First-principles data

## MoMn$_2$Pt$_9$ (P4/mmm, No. 123)
r2SCAN meta-GGA results
energy of formation: -0.44 eV per atom